DFT results

Compound  Space group  Functional  Remark  Result
SnO on PtSe2  -  r2SCAN+rVV10 with HSE06 band edges  this method failed a lab check: barrier for holes  valence-band offset (PtSe$_2$ minus SnO) 0.448 eV
Ru(10-10) contact on ZnCN$_2$(100)  -  r2SCAN+rVV10 with HSE06 band edges  this method failed a lab check: a barrier's change between two metals on one substrate  n-type Schottky barrier height 1.99 eV; p-type Schottky barrier height 2.93 eV
R-3m PtCoO2(01-12) on P63/mmc CuScO2(10-10)  -  r2SCAN+rVV10  -  shortest film–substrate distance 1.94 Å; interface dipole Δ 0.660 eV
Pn-3m Cu2O(110) on Fm-3m NaBr(110)  -  r2SCAN+rVV10  -  separation work 1.14 J m⁻²; shortest film–substrate distance 2.26 Å; interface dipole Δ 0.987 eV
Pr(0001) on Hf(0001)  -  r2SCAN+rVV10  -  separation work 2.62 J m⁻²; shortest film–substrate distance 3.20 Å; Φ(Pr) − Φ(Hf) -1.22 eV
cubic C(110) covered by CaGeN$_2$(110)  -  r2SCAN+rVV10 with HSE06 band edges  -  valence-band offset (CaGeN$_2$ minus C) 0.340 eV; conduction-band offset (CaGeN$_2$ minus C) -0.956 eV
Pm-3m TlBr(110) on Fd-3m Ge(110)  -  r2SCAN+rVV10  -  separation work 0.585 J m⁻²; shortest film–substrate distance 2.58 Å; interface dipole Δ -1.05 eV
Hf2ZnN  P63/mmc  PBEsol  -  mass per unit volume 11.87 g/cm^3; energy above the convex hull of competing phases 85 meV/atom; DOS at E$_F$ 0.39 per eV per atom
TbZn(110) on AlF$_3$(01-12)  -  r2SCAN+rVV10  -  shortest film–substrate distance 2.15 Å; interface dipole Δ -1.92 eV
Zr$_9$S$_2$(001) on Li$_3$Sb(100)  -  r2SCAN+rVV10  this method failed a lab check: work of separation  separation work 1.93 J m⁻²
TiN(100) on ScNiSb(110), lattice match 2  -  r2SCAN+rVV10  -  shortest film–substrate distance 2.39 Å; interface dipole Δ -1.23 eV
ZrOS(100) covered by NaCl(100)  -  r2SCAN+rVV10 with HSE06 band edges  -  valence-band offset (NaCl minus ZrOS) -2.51 eV; conduction-band offset (NaCl minus ZrOS) 0.694 eV
Mg(OH)$_2$/ZrNI heterobilayer  -  HSE06 with r2SCAN's spin-orbit shift  -  calculated bandgap of ZrNI 1.17 eV; calculated bandgap of Mg(OH)$_2$ 4.69 eV
ordered Mg$_{0.5}$Hg$_{0.5}$Se  I-42d  HSE06  -  calculated band gap E$_g$ 1.65 eV
ZrH$_2$(101) contact on As$_2$Se$_3$(010), lattice match 2  -  r2SCAN+rVV10 with HSE06 band edges  this method failed a lab check: a barrier's change between two metals on one substrate  n-type Schottky barrier height 0.844 eV; p-type Schottky barrier height 1.12 eV
Dy$_3$FeGe$_3$  C2/m  r2SCAN+rVV10  -  interfacial adhesion work W$_{adh}$ with Mg(0001) at the r²SCAN+rVV10 level 1.28 J m⁻²; interface energy with Mg(0001) (r2SCAN+rVV10) 0.63 J m⁻²; ratio of work of adhesion to work of cohesion for the interface with Mg(0001) (DFT, r2SCAN+rVV10) 0.902
MoSi$_2$(101) on BaBiO$_3$(010)  -  r2SCAN+rVV10  -  shortest film–substrate distance 1.64 Å; interface dipole Δ 0.594 eV
orthorhombic BaTiO$_3$(100) on GaAs(100), lattice match 2  -  r2SCAN+rVV10  -  separation work 1.31 J m⁻²; shortest film–substrate distance 1.87 Å; interface dipole Δ -0.128 eV
a-SiO$_2$/(Tb,W)O$_x$/a-HfO$_2$ (Tb:W = 75:25 in the interlayer)  -  r²SCAN  a learned potential made the glass  V$_t$ shift -0.332 V; thickness gain 3.01 Å; energy per cation relative to the crystalline oxide -0.097 eV
Al$_{0.1875}$Ga$_{0.8125}$N–In$_{0.125}$Al$_{0.5}$Ga$_{0.375}$N heterointerface, coherently strained to (10−10)-oriented Al$_{0.1875}$Ga$_{0.8125}$N  -  HSE06+SOC  -  conduction-band offset (In$_{0.125}$Al$_{0.5}$Ga$_{0.375}$N minus Al$_{0.1875}$Ga$_{0.8125}$N) -0.0597 eV; calculated bandgap of Al$_{0.1875}$Ga$_{0.8125}$N 3.62 eV; calculated bandgap of In$_{0.125}$Al$_{0.5}$Ga$_{0.375}$N 3.56 eV
Ag$_2$F(10-10) on Ca$_4$P$_2$O(001)  -  r2SCAN+rVV10  this method failed a lab check: work of separation  separation work 2.21 J m⁻²
Mg$_3$Co$_2$Ga$_7$  C2/c  r²SCAN  -  formation energy -0.20 eV atom⁻¹
ZrOsGe  P-62m  r²SCAN  -  G-modulus 105 GPa; modulus of elasticity 271 GPa
Cd$_3$Te$_2$S  P3m1  r²SCAN  -  volume per atom 31.8 Å³ per atom
B-type pentoxide-type Ta$_2$O$_5$(100) with a W(110) overlayer  -  r2SCAN+rVV10  this method failed a lab check: a work of adhesion's change between two substrates  ideal work of separation (W$_{sep}$) 1.97 J m⁻²; adhesion energy W$_{ad}$ (capped at twice the metal's surface energy) 1.97 J m⁻²; contact angle 120 degrees
HfS$_2$/PtTeS heterobilayer  -  r2SCAN+rVV10  -  interlayer binding energy 14.5 meV Å⁻²; interface spacing 3.25 Å; interface dipole Δ -0.0634 eV
Pa-3 MgTe2(110) on Pm-3m BaSnO3(110)  -  r2SCAN+rVV10 with HSE06 band edges  -  valence-band offset (MgTe$_2$ minus BaSnO$_3$) 2.82 eV; conduction-band offset (MgTe$_2$ minus BaSnO$_3$) 1.98 eV
CaZn$_2$As$_2$(0001) on MgB$_9$N(10-11)  -  r2SCAN+rVV10  -  separation work 1.71 J m⁻²; shortest film–substrate distance 1.96 Å; interface dipole Δ -0.306 eV
FePt(001) on monoclinic Ga$_2$O$_3$(100)  -  r2SCAN+rVV10  this method failed a lab check: work of separation  separation work 1.38 J m⁻²
Cu(110) on YNiBi(110)  -  r2SCAN+rVV10  this method failed a lab check: work of separation  separation work 2.47 J m⁻²
LaMg(110) on rhombohedral InSe(0001), lattice match 2  -  r2SCAN+rVV10  this method failed a lab check: work of separation  separation work 1.57 J m⁻²
In$_{0.25}$Ga$_{0.75}$N–In$_{0.3125}$Al$_{0.375}$Ga$_{0.3125}$N heterointerface, coherently strained to (0001)-oriented Mg$_{0.3125}$Zn$_{0.6875}$O  -  HSE06+SOC  this method failed a lab check: barrier for holes  valence-band offset (In$_{0.25}$Ga$_{0.75}$N minus In$_{0.3125}$Al$_{0.375}$Ga$_{0.3125}$N) 0.113 eV